Simulation summary

Calculations on Cu₂MnAsO₆ (space group P1, No. 1) with r2SCAN+U yield a volume of 9.9 Å³ per atom. With r²SCAN, we obtain for BaPdPtSn₂ (space group P4/nmm, No. 129) a theoretical VBM–CBM gap of 0.00 eV. Calculations on CaIrGe (space group P2₁/c, No. 14) with r²SCAN yield an average Bader charge of Ca of 1.40 e, an average Bader charge of Ir of -1.24 e and an average Bader charge of Ge of -0.17 e. With r²SCAN, we obtain for Ti₂MnFe (space group P4/mmm, No. 123) a mean Bader atomic volume of titanium of 10.5 Å3, a mean Bader atomic volume of manganese of 17.4 Å3 and a mean Bader atomic volume of iron of 16.9 Å3. Calculations on Pd₄AuS (space group C2/c, No. 15) with r²SCAN yield a first-neighbor distance r(Pd–S) of 2.30 Å and a first-neighbor distance r(Pd–Au) of 2.76 Å. Calculations on Cs₂ZrSe₃ (space group Cmcm, No. 63) with r2SCAN+rVV10 yield an average Bader charge of Cs of 0.80 e, an average Bader charge of Zr of 1.97 e and an average Bader charge of Se of -1.19 e. With HSE06, we obtain for K₂VCl₄F₂ (space group C2/m, No. 12) a theoretical minimum direct energy gap of 3.06 eV. With r²SCAN, we obtain for Y₃Pd₇Si₄ (space group C2/m, No. 12) an elastic constant C46 of -2.6 GPa. With r²SCAN, we obtain for VCrIr2 (space group P4/mmm) an elastic constant C11 of 390 GPa, an elastic constant C12 of 189 GPa, an elastic constant C13 of 204 GPa, an elastic constant C33 of 425 GPa, an elastic constant C44 of 185 GPa and an elastic constant C66 of 182 GPa. Calculations on K2CeNb5O15 (space group P4/mbm) with r2SCAN+U yield an in-plane (ab) electron effective mass of 2.9 m₀ and a conduction-band effective mass along c of 0.48 m₀. With r2SCAN+rVV10, we obtain for CsRbSb2Se4 (space group C2) an electron DOS effective mass of 1.2 m₀, a 300 K effective density of conduction-band states N_C of 3.3e+19 cm^-3, a ΔE to next CB of 0.06 eV, an effective hole mass of 3.3 m₀, a hole DOS effective mass of 3.6 m₀ and an effective density of states in the valence band at 300 K of 1.7e+20 cm^-3. Calculations on cobalt(II) hexafluoroarsenate (Co(AsF₆)₂) (space group P1̄, No. 2) with r2SCAN+U+rVV10 yield a 2p orbital population per F atom (occupied states) of 5.5 and a normalized first moment of the occupied F 2p projected density of states about the VBM of -3.35 eV. With r2SCAN+U, we obtain for Ca2FeNbO6 (space group P21/c) a mean Fe spin magnetic moment including the spin polarization it induces of 5 Bohr magnetons. With r²SCAN, we obtain for CuAuTeSe₃ (space group P2₁/m, No. 11) a mean Bader atomic volume of copper of 15.5 Å3, a mean Bader atomic volume of gold of 23.1 Å3, a mean Bader atomic volume of tellurium of 30.3 Å3 and a mean Bader atomic volume of selenium of 26.0 Å3. With r2SCAN+rVV10, we obtain for C10H6Br2Cl2CuI2N2 (space group C2/c) a 3p orbital population per Cl atom (occupied states) of 5.6 and a normalized first moment of the occupied Cl 3p projected density of states about the VBM of -1.55 eV. With r²SCAN, we obtain for Li4BeN2 (space group R-3m) a theoretical minimum direct energy gap of 2.98 eV. With HSE06, we obtain for CsFe(CN)₃ (space group Fm3̄m, No. 225) a theoretical VBM–CBM gap of 5.10 eV. With r²SCAN, we obtain for FeNi (space group P6₃/mmc, No. 194) a reflectance at a wavelength of 450 nm of 58 %, a reflectance at a wavelength of 550 nm of 58 %, a reflectance at a wavelength of 633 nm of 60 % and a reflectance at a wavelength of 650 nm of 62 %. Calculations on MnTcO4Cl (space group C2/m) with HSE06 yield a largest sphere-integrated Mn moment magnitude of 4.22 Bohr magnetons. With r2SCAN+U+rVV10, we obtain for CsMn2PdBr8 (space group P-1) a modulus of the manganese nuclear quadrupole coupling e²Qq/h of 18.4 MHz and a highest Mn NQR frequency of 5.20 MHz. Calculations on LiCuNpO4 (space group Imma) with r2SCAN+U yield a modulus of the copper nuclear quadrupole coupling e²Qq/h of 44.8 MHz and a highest Cu NQR frequency of 22.4 MHz. With r²SCAN, we obtain for Ti₃AuO (space group Cmcm, No. 63) a real dielectric function ε_1(633 nm) of -1.7 and an imaginary part of the dielectric function at 633 nm of 26. Calculations on C₉H₂₂ClNO₆ (space group P1̄, No. 2) with r2SCAN+rVV10 yield a 2p orbital population per N atom (occupied states) of 3.4, a normalized first moment of the occupied N 2p projected density of states about the VBM of -6.60 eV, a 3p orbital population per Cl atom (occupied states) of 5.6 and a normalized first moment of the occupied Cl 3p projected density of states about the VBM of -0.78 eV. Calculations on UI₂F (space group R3m, No. 160) with r2SCAN+rVV10 yield a volume of 30.6 Å³ per atom.